Calculated properties

Calculations on trigonal Ba3Mg2Cu2As4 in P-3m1 with HISS yield a V/N of 26 Å3/atom.
Calculations on TiSiO4 in I41md with r2SCAN+rVV10 yield an effective mass of electrons of 2.20 m_e.
With LDA, we obtain for tetragonal AgCd2AlTe4 in I-42m (under 4.5 GPa) a theoretical band-gap energy of 1.0 eV.
With GGA-PBEsol, we obtain for cubic Sr4Au4BiSb3 in P-43m a N(E) within ~0.4 eV of EF of 0.121 states/eV per atom, a Voigt–Reuss–Hill shear modulus of 18.14 GPa, a Young's modulus (Voigt–Reuss–Hill average) of 49.08 GPa, a highest zone-center phonon frequency of the computed cell of 153.0 cm-1, a mixing enthalpy with respect to F-43m SrAuBi and F-43m SrAuSb of 1.439 meV atom⁻¹ and a Voigt-Reuss-Hill Poisson ratio ν_VRH of 0.353.
Calculations on orthorhombic ordered Ti1.5Hf0.5CN in Cmmm (lattice fixed to that of Ti3NbC2N2) with r²SCAN yield a mean NN distance of 2.142 angstrom and a mean bond length between the Hf site and its 6 nearest neighbours of 2.201 angstrom.
Calculations on trigonal ordered AlSe0.5S0.5 in P3m1 with HSE06+D3 yield a V/N of 24 Å3/atom.
Calculations on monoclinic ordered In3AsSe1.5S0.5 in C2 with PET-MAD-S 1.6 (machine-learned potential) yield a bulk elastic modulus of 57 GPa.
With HSE, we obtain for trigonal SrRuTeO6 in P312 (uniaxially strained by -2.4% along [0001]) a largest local magnetic moment (spin contribution) of 1.338 μ_B, a total energy per atom referenced to zero strain of 2.427 meV atom⁻¹ and a tension-positive uniaxial stress of -2.292 GPa.
Calculations on Mg7CdO8 in Pmmm with revTPSS (remark: doubtful: it includes the strain energy of another functional's geometry) yield a heat of formation of -2.5 eV/atom.
Calculations on In2PdNi in P4/mmm (+6.75% shear strain between [001] and [100]) with HSEsol yield a min. optical phonon freq. at Γ (imag. as negative) of 54.87 cm-1.
Calculations on cubic K2ScO6Cl in Fm-3m with GGA-PBEsol yield a heat of formation of -1.1 eV/atom.
With PET-OMAD-S (machine-learned potential), we obtain for orthorhombic La6Cu3Ni in Amm2 (ε = +1% along [010], all other strain components zero) a min. optical phonon freq. at Γ (imag. as negative) of -29.19 cm-1.
With RPA@r2SCAN, we obtain for rhombohedral RbTlO in R3m a heat of formation of -1.0 eV/atom.
Calculations on orthorhombic Sr2PdPtGe6 in Amm2 with GGA-PBEsol yield a V/N of 20 Å3/atom.
With PET-OMAD-S (machine-learned potential), we obtain for PtCd3 in P4/mmm a V/N of 19 Å3/atom.
With r²SCAN, we obtain for orthorhombic RbTe in Pbam (remark: without LO-TO splitting) a highest Γ-point phonon frequency of 165 cm-1.